compound & space group & system & functional & remark & result \\
\hline
CaSnO3 & Pnma & - & HSE06 with spin-orbit coupling & - & offset of the lowest direct bandgap above the fundamental bandgap (HSE06 hybrid functional with spin–orbit interaction) 0.10 eV; HSE06 band gap reduction due to spin-orbit coupling 0.00 eV \\
tetragonal Ba$_2$HfTiO$_6$ & No. 99 & - & hybrid DFT (HSE06) & - & theoretical E$_g$^dir 4.09 eV \\
Ni5O8 & R-3m & - & r2SCAN+U & - & net magnetization 0.00 Bohr magnetons per atom \\
CrMoTe4 & P-6m2 & - & r2SCAN+rVV10 & - & density 6.91 g/cm^3; energy above the lowest-energy combination of other phases 86 meV atom⁻¹; crystal binding energy relative to isolated atoms 3.55 eV per atom; electronic DOS g(E$_F$) 0.15 per eV per atom \\
hexagonal Ti$_7$Ni$_3$(21-30) slab & No. 186 & nonmagnetic calculation & DFT (r2SCAN) & - & surface formation energy 2.03 J/m2 \\
trigonal InGeSe$_3$ & No. 162 & - & hybrid DFT (HSE06) & - & theoretical energy gap 1.40 eV \\
tetragonal LiSbS(201) slab & No. 129 & - & DFT (r2SCAN) & - & ionization potential 4.53 eV \\
Ti$_2$InC MAX phase(20-21) slab & - & - & DFT (r2SCAN) & - & surface formation energy 1.97 J/m2 \\
Rb2GeTeO6 & Imma & - & hybrid DFT (HSE06) & - & theoretical energy gap 1.71 eV \\
monoclinic Sn$_3$Se$_3$S & No. 11 & - & DFT (r2SCAN) & - & shear elastic modulus 16 GPa; Young's modulus 39 GPa \\
AgCu2SbTe4 & I-42m & (111) surface & r2SCAN+rVV10 & - & surface formation energy 0.43 J/m2 \\
monoclinic AgCuGa$_2$Te$_2$Se$_2$ & No. 5 & - & r2SCAN+rVV10 & - & shear elastic modulus 22 GPa; Young's modulus 59 GPa \\
hexagonal ScFe$_3$B$_2$ & No. 191 & - & DFT (r2SCAN) & the magnetic order is undecided & largest site-resolved magnetic moment 1.89 μ_B; saturation magnetisation μ_0M_s 0.85 T; abs(P(E$_F$)) 52 %; FM stabilisation energy against the most favourable competing order 0.0 meV per magnetic atom \\
triclinic Li$_4$Ni$_3$Mn$_3$O$_{12}$ & No. 2 & - & r2SCAN+U & - & volume per atom 9.4 Å³/atom \\
orthorhombic MnFe$_5$Al$_4$ & No. 47 & - & r2SCAN+DMFT at 600 K with a fixed double counting & - & relative DMFT spectral weight of the magnetic ions at the poorer gap edge (taken as 0 for no gap or a gap set by a wide band) 0.00 % \\
orthorhombic Zr$_3$SiO & No. 63 & - & DFT (r2SCAN) & - & net magnetization 0.00 Bohr magnetons per atom \\
tetragonal SrAg$_9$Al$_2$(210) slab & No. 141 & - & DFT (r2SCAN) & - & work function Φ 4.00 eV \\
orthorhombic Hg$_2$ZnS$_3$(100) slab & No. 36 & - & DFT (r2SCAN) & - & ionization potential 5.96 eV \\
monoclinic MgZr$_2$O$_5$(001) slab & No. 15 & - & DFT (r2SCAN) & may be polar & surface formation energy 1.94 J/m2 \\
NaCl-type SrO & - & - & derived from AFQMC on cohesion (with the RPA's size correction) & - & correlation energy contribution to cohesion 1.89 eV per atom \\
tetragonal CaNi$_4$B$_4$ & No. 86 & - & DFT (r2SCAN) & - & shear strain at peak stress 25 %; τ$_{ideal}$ on (001) along [100] 11.6 GPa \\
orthorhombic TaVNi(100) slab & No. 38 & nonmagnetic calculation & DFT (r2SCAN) & - & surface formation energy 2.73 J/m2 \\
MgSiAsP & I212121 & - & the RPA on formation and cohesion (on r2SCAN's orbitals) & - & cohesive energy in the random-phase approximation 3.47 eV per atom; RPA energy of formation ΔE$_f$ -0.47 eV per atom \\
half-Heusler MgCuSb & - & - & DFT (r2SCAN) & - & ΔE$_f$ -0.34 eV per atom \\